Calculations on Bi on Hf's site in monoclinic HfO2 (space group P21/c) (net spin 1 μB at charge 0 and 0 μB at charge -1) with r²SCAN (remark: one charge is never the lowest (negative U); the host also self-traps holes; such barriers missed their lab check, and real ones can be far lower) yield a classical hole trapping barrier from configuration-coordinate potential energy curves, defect charge -1 before capture of 0.12 eV and a Marcus barrier for hole capture in charge state -1 of 0.08 eV.

With DD-r2SCAN, we obtain for O on N's site in beta-Si3N4 (space group P63/m) (on the N site with 3 Si neighbours at a mean 1.73 Å, net spin 0 μB at charge +1 and 1 μB at charge 0) (remark: one charge is never the lowest (negative U); one vibration describes it poorly; from an extrapolated curve; such barriers missed their lab check, and real ones can be far lower) a classical activation energy for electron capture at charge +1, from the CC diagram of 0.15 eV, a Marcus activation energy for electron capture by the defect in charge state +1 of 0.03 eV and a Marcus barrier for hole capture in charge state 0 of 0.25 eV.

With r²SCAN, we obtain for Se at the O position in sapphire (Al₂O₃) (total spin moment of 1 μB in the +5 charge state and 0 μB in the +4 charge state) (remark: it has rearranged away from the named sites; an unsure charge correction; such barriers missed their lab check, and real ones can be far lower) a classical hole trapping barrier from configuration-coordinate potential energy curves, defect charge +4 before capture of 0.16 eV and a Marcus barrier for hole capture in charge state +4 of 0.15 eV.

Calculations on interstitial H complexed with interstitial O in α-quartz SiO₂ (overall spin moment 0 μB when the defect charge is +1, 1 μB when it is 0, metastable arrangement when it is 0) with HSE06 (remark: a lower electronic state was found; the carrier changes its orbital on the way; one vibration describes it poorly; from an extrapolated curve; such barriers missed their lab check, and real ones can be far lower) yield a classical activation energy for electron capture at charge +1, from the CC diagram of 0.00 eV.

Calculations on interstitial Ag in 4H-SiC (space group P6₃mc) (overall spin moment 1 μB when the defect charge is 0, 0 μB when it is -1, metastable arrangement when it is -1) with r²SCAN (remark: one charge is never the lowest (negative U); such barriers missed their lab check, and real ones can be far lower) yield a classical activation energy for electron capture at charge 0, from the CC diagram of 0.00 eV, a Marcus activation energy for electron capture by the defect in charge state 0 of 0.00 eV and a Marcus barrier for hole capture in charge state -1 of 1.80 eV.

Calculations on Sr at the Ga position in GaN (total spin moment of 2 μB in the +1 charge state and 1 μB in the 0 charge state) with DD-r2SCAN (remark: the carrier changes its orbital on the way; from an extrapolated curve; such barriers missed their lab check, and real ones can be far lower) yield a classical activation energy for electron capture at charge +1, from the CC diagram of 2.42 eV and a classical hole trapping barrier from configuration-coordinate potential energy curves, defect charge 0 before capture of 0.00 eV.

Calculations on Te on O's site in beta-Ga2O3 (space group C2/m) (on the O site with 3 Ga neighbours at a mean 1.91 Å, net spin 0 μB at charge +2 and 1 μB at charge +1) with r²SCAN (remark: a lower electronic state was found; one charge is never the lowest (negative U); from an extrapolated curve; such barriers missed their lab check, and real ones can be far lower) yield a classical activation energy for electron capture at charge +2, from the CC diagram of 0.00 eV and a Marcus activation energy for electron capture by the defect in charge state +2 of 0.00 eV.

Calculations on interstitial Hf in Si (total spin moment of 3 μB in the +1 charge state and 2 μB in the 0 charge state) with HISS (remark: the spin is unsure; from an extrapolated curve; such barriers missed their lab check, and real ones can be far lower) yield a classical activation energy for electron capture at charge +1, from the CC diagram of 0.18 eV.